First-principles data

According to ωB97X-D3(BJ), gaseous BClBr⁺ (singlet, cation of: bromochloroboron) has a mode 1 harmonic frequency (4 modes sorted low to high) of 308 1/cm, a mode 2 harmonic frequency (4 modes sorted low to high) of 309 1/cm, a mode 3 harmonic frequency (4 modes sorted low to high) of 450 1/cm and a mode 4 harmonic frequency (4 modes sorted low to high) of 1395 1/cm.
According to rev-vdW-DF2, the band of the rock of PH2 bonded to Ge (one mode per cell) at the reacting site after the step PH3(g) → PH2* + H* (at two bonded surface atoms (bare Ge and bare Ge)) on Ge(110) surface with all other sites capped by H (1.4 nm² surface cell) (remark: the product may have lower forms) has a harmonic wavenumber of 642 1/cm.
According to RPBE at r2SCAN's lattice, the C_O-Ge_Si complex in low quartz (SiO₂) (charge 0, C1 symmetry, local vibrational mode: the only one, an asymmetric Si-C-Ge stretch, in a phonon gap) (remark: its lab check passed, but had no case like this) has a harmonic wavenumber of 1006 1/cm.
At the PBEsol level, the band of the symmetric N-H stretch of weakly hydrogen-bonded NH2 bonded to Si (one mode per cell) at the reacting site after the step N-H* + SiMe3Cl → N-SiMe3* + HCl on β-Si₃N₄(0001) with NH₂ and NH coverages of 6.0 and 6.0 nm⁻² (1.5 nm² surface cell) (remark: such values missed their lab check in r2SCAN+rVV10; the product may have lower forms) shows a harmonic wavenumber of 3377 1/cm.
According to PBEsol at r2SCAN's lattice, the Ca_Ga-Hᵢ complex in monoclinic Ga₂O₃ (charge 0, at a 6-fold site of Ga, C1 symmetry, local vibrational mode: the highest of 3, mainly a stretch of O-H) (remark: rough, as the stretch pulls hard on its neighbours) has a harmonic frequency calculated in the 80-atom host supercell with one k-point of 2565 1/cm.
At the HSE06 at r2SCAN's lattice level, the B_Mg-Hᵢ complex in periclase (MgO) (charge +2, Cs symmetry, local vibrational mode: the highest of 7, mainly a stretch of O-H) shows a harmonic wavenumber of 3638 1/cm.
At the PBEsol level, the band of the Si-H stretch of SiH bonded to Ge (one mode per cell) at the reacting site after the step SiH3* → SiH* + H2(g) (at two bonded surface atoms (Ge-SiH3 and Ge-H)) on Si(110) surface with all other sites capped by H (1.3 nm² surface cell) (remark: the product may have lower forms) shows a harmonic wavenumber of 1935 1/cm.
According to ωB97X-D3(BJ), gaseous MnO2⁻ (quintet, anion of: manganese dioxide) has a mode 1 harmonic frequency (3 modes sorted low to high) of 226 1/cm, a mode 2 harmonic frequency (3 modes sorted low to high) of 846 1/cm and a mode 3 harmonic frequency (3 modes sorted low to high) of 913 1/cm.
At the ωB97X-D3(BJ) level, gaseous Cu(N2) (name: (dinitrogen)copper) shows a mode 1 harmonic frequency (3 modes sorted low to high) of 30 1/cm, a mode 2 harmonic frequency (3 modes sorted low to high) of 62 1/cm and a mode 3 harmonic frequency (3 modes sorted low to high) of 2489 1/cm.
According to ωB97X-D3(BJ), gaseous Mo(N2)⁺ (sextet, cation of: (dinitrogen)molybdenum) has a mode 1 harmonic frequency (4 modes sorted low to high) of 201 1/cm, a mode 2 harmonic frequency (4 modes sorted low to high) of 204 1/cm, a mode 3 harmonic frequency (4 modes sorted low to high) of 224 1/cm and a mode 4 harmonic frequency (4 modes sorted low to high) of 2475 1/cm.
According to r2SCAN, the Hᵢ-Nᵢ complex in monoclinic HfO₂ (charge 0, C1 symmetry, local vibrational mode: the 3rd highest of 4, a bend or wag of H across its bond to N) has a harmonic wavenumber of 991 1/cm and a harmonic wavenumber after ¹⁴N → ¹⁵N isotopic substitution at the defect N atom of 989 1/cm.
According to ωB97X-D3(BJ), gaseous RhCl3⁻ (quartet, anion of: rhodium trichloride) (remark: a ground state's spin is unsure) has a mode 1 harmonic frequency (6 modes sorted low to high) of 73 1/cm, a mode 2 harmonic frequency (6 modes sorted low to high) of 73 1/cm, a mode 3 harmonic frequency (6 modes sorted low to high) of 82 1/cm, a mode 4 harmonic frequency (6 modes sorted low to high) of 296 1/cm, a mode 5 harmonic frequency (6 modes sorted low to high) of 318 1/cm and a mode 6 harmonic frequency (6 modes sorted low to high) of 318 1/cm.
At the rev-vdW-DF2 level, the band of the Si-O stretch of OH bonded to Si (mixed with the bend of OH bonded to Si; motion of the slab's own bonds; the lower in wavenumber of 2 such; 4 modes per cell) on Si0.5Ge0.5(100), with OH on each dimer's Si and H on its Ge, on alternate sides of the row (1.2 nm² surface cell) (remark: one random arrangement of the alloy) shows an intensity-weighted ⟨ν̃_harm⟩ of 779 1/cm.
At the PBEsol level, the band of the O-Si stretch of SiH3 bonded to O (mixed with the antisymmetric deformation of SiH3 bonded to O; skeletal bend at Al bonded to six O; one mode per cell) at the reacting site after the step O-H* + SiH3(NSi2H6) → O-SiH3* + disilazane on hydroxylated α-Al₂O₃(0001) (15.3 bridging OH/nm²) (1.4 nm² surface cell) (remark: such values missed their lab check in r2SCAN+rVV10; the product may have lower forms) shows a harmonic wavenumber of 928 1/cm.
According to HSE06 at r2SCAN's lattice, the Sc_Si-Cᵢ complex in 4H-SiC (4H polytype, charge -1, Cs symmetry, local vibrational mode: the 2nd highest of 3, mainly a stretch of Si-C) (remark: may lie within the host's longitudinal optical band) has a harmonic wavenumber of 991 1/cm.
At the ωB97X-D3(BJ) level, gaseous RuI3 (name: ruthenium triiodide) shows a mode 1 harmonic frequency (6 modes sorted low to high) of 36 1/cm, a mode 2 harmonic frequency (6 modes sorted low to high) of 48 1/cm, a mode 3 harmonic frequency (6 modes sorted low to high) of 54 1/cm, a mode 4 harmonic frequency (6 modes sorted low to high) of 177 1/cm, a mode 5 harmonic frequency (6 modes sorted low to high) of 267 1/cm and a mode 6 harmonic frequency (6 modes sorted low to high) of 300 1/cm.